vdW-DF3-opt2 predicts that orthorhombic CdHgZn₄S₂Te₄ [C222, #21] has an effective mass of electrons of 0.05 m_e.
r2SCAN+rVV10 gives monoclinic K₅AuI₂Br₂ [Cm, #8] an effective mass of electrons of 0.89 m_e.